According to PET-OMat-S (machine-learned potential), the neutral Ga(i) defect in MgZn6Ga2 (Immm) (27-atom cell, chemical potentials of the pure elements) has a formation enthalpy of 0.38 eV.